Simulation summary

crystal; symmetry; case; method; remark; maximum change in position of a host atom [angstrom]
La2Pd6Sn; P-3; neutral palladium self-interstitial, 27-atom cell; r2SCAN meta-GGA; -; 0.572
SrPbHf2O6; Imm2; neutral O vacancy (site 1 of 3), 30-atom cell; HSE06 hybrid DFT; -; 0.377
ScCoBN; P4/nmm; neutral interstitial oxygen, 32-atom cell; DFT (PBEsol); -; 0.574
Sn7SiGe8; Cm; neutral germanium-site vacancy (site 8 of 8), 48-atom cell; r2SCAN meta-GGA; -; 2.183
Ba3CaRu2O9; P63/mmc; neutral ruthenium self-interstitial, 30-atom cell; HSE06 hybrid DFT; not the ground state; 0.680
U3Si2C2; I4/mmm; neutral interstitial boron, 35-atom cell; DFT (PBEsol); -; 1.048
Sr2PdAg; P21/m; neutral interstitial oxygen, 32-atom cell; r2SCAN meta-GGA; -; 0.285
MoIr6Rh; P-6m2; neutral interstitial nitrogen, 24-atom cell; r2SCAN meta-GGA; -; 0.339
SrAu4ZnIn; I-4m2; neutral interstitial oxygen, 28-atom cell; r2SCAN meta-GGA; -; 0.463
AgSn5; Fmmm; neutral Ag vacancy, 24-atom cell; DFT (PBEsol); -; 0.183
calcium metatantalate; C2/m; neutral oxygen self-interstitial, 36-atom cell; r2SCAN meta-GGA; -; 0.588
Ag12InSn3; P4/mmm; neutral tin self-interstitial, 32-atom cell; r2SCAN meta-GGA; -; 1.285
MnFe3B4; Pmm2; neutral interstitial oxygen, 32-atom cell; r2SCAN meta-GGA; -; 0.212
SnGeSi4N8; I-4; neutral germanium self-interstitial, 28-atom cell; HSE06 hybrid DFT; -; 1.240
SrLaAsS; R3m; neutral S interstitial, 28-atom cell; r2SCAN meta-GGA; -; 0.260
Nb3Rh7; P-1; neutral N interstitial, 30-atom cell; r2SCAN meta-GGA; -; 0.221